monoclinic Ge3Si3N8 (Pm), Ga-on-Si substitution (site 2 of 3), 1 of 6 replaced by DFT (PBE) (remark: doubtful: it includes the strain energy of another functional's geometry) -> energy of substitution 3.10 eV
trigonal Al3N2P (P3m1), Sc-on-Al substitution (site 3 of 6), 1 of 18 replaced by LAK (remark: doubtful: it includes the strain energy of another functional's geometry) -> energy of substitution -1.44 eV
PdTe2 (P-3m1), Br substituting for Te, under +0.8% of biaxial strain in the (0001) plane, 1 in 18 by DFT (PBEsol) -> energy of substitution 0.08 eV
L12 TiPt3, Ni-on-Pt substitution, 1 of 24 replaced by DFT (PBEsol) -> energy of substitution 0.34 eV
trigonal strontium aluminum silicide (SrAl2Si2) (P-3m1), Ga-on-Al substitution, 1 of 12 replaced by DFT (r2SCAN) -> energy of substitution 0.25 eV
trigonal GeSi3C4 (P3m1), N-on-C substitution (site 4 of 4), 1 of 16 replaced by LAK (remark: doubtful: it includes the strain energy of another functional's geometry) -> energy of substitution 0.67 eV
K2Sn2O3 (I213), Bi substituting for Sn, 1 in 8 by DFT-LDA (remark: doubtful: it includes the strain energy of another functional's geometry) -> energy of substitution 1.86 eV
orthorhombic titanium cobalt nickel silicide (TiCo2NiSi5) (Imm2), W-on-Ti substitution, 1 of 4 replaced by DFT (PBE) (remark: doubtful: it includes the strain energy of another functional's geometry) -> energy of substitution 1.30 eV
tetragonal Ru4AsP (P4mm), Sn-on-As substitution, 1 of 4 replaced by DFT (PBEsol) -> energy of substitution 1.01 eV
Ni2AuSn (P4/mmm), Cd substituting for Sn, 1 in 8 by SevenNet-l3i5 (machine-learned potential) -> energy of substitution 0.18 eV
WSiC2 (R3m), V substituting for W, 1 in 7 by PET-OMat-S (machine-learned potential) -> energy of substitution -0.75 eV
trigonal SnSi5C4Ge2 (P3m1), N-on-C substitution (site 4 of 4), 1 of 12 replaced by DFT (PBE) -> energy of substitution 0.14 eV
hexagonal indium sulfide (InS) (P6_3/mmc), Sn-on-In substitution, 1 of 16 replaced by PBE+D3(BJ) -> energy of substitution 1.17 eV
monoclinic Si8C7Ge (Pm), B-on-Si substitution (site 1 of 8), 1 of 16 replaced by PET-OMAD-S (machine-learned potential) -> energy of substitution 1.60 eV
hexagonal MoSeTe (P-6m2), Sb-on-Mo substitution (next to 6 Se), 1 of 8 replaced by rev-vdW-DF2 -> energy of substitution 3.38 eV
rhombohedral intermetallic HfZrWMo3 (R3m), Re-on-Mo substitution, 1 of 12 replaced by RPBE (remark: doubtful: it includes the strain energy of another functional's geometry) -> energy of substitution -0.54 eV
tetragonal Ca6As2Cl3Br3 (P-4m2), Te-on-Cl substitution (site 2 of 2), 1 of 6 replaced by SevenNet-l3i5 (machine-learned potential) -> energy of substitution 2.39 eV
trigonal indium gallium aluminum nitride (InGa3Al2N6) (P3m1), Cd-on-Al substitution (site 2 of 2), 1 of 6 replaced by PET-OMat-S (machine-learned potential) -> energy of substitution 4.50 eV
monoclinic Ga3Al2As4Sb (Cm), Si-on-Ga substitution (site 3 of 3), 1 of 9 replaced by DFT (PBEsol) (remark: doubtful) -> energy of substitution 1.13 eV
LiTi3S6 (P-3m1), Se substituting for S (site 2 of 3), 1 in 18 by PBE+D3(BJ) -> energy of substitution 0.45 eV
trigonal tungsten molybdenum nitride (WMoN2) (P3m1), S-on-N substitution (site 3 of 4), 1 of 16 replaced by DFT (PBE) (remark: doubtful: it includes the strain energy of another functional's geometry) -> energy of substitution 1.86 eV
monoclinic platinum nickel silicide (Pt3Ni5Si8) (Pm), Mn-on-Ni substitution (site 5 of 5), 1 of 10 replaced by DFT (r2SCAN) (remark: doubtful: it includes the strain energy of another functional's geometry) -> energy of substitution 0.48 eV
trigonal NbMoSe2Te2 (P3m1), Al-on-Mo substitution, 1 of 4 replaced by DFT (PBE) (remark: doubtful: it includes the strain energy of another functional's geometry) -> energy of substitution 1.43 eV
proustite (Ag3AsS3), Pb-on-As substitution, 1 of 4 replaced by DFT (PBE) (remark: doubtful: it includes the strain energy of another functional's geometry) -> energy of substitution -0.17 eV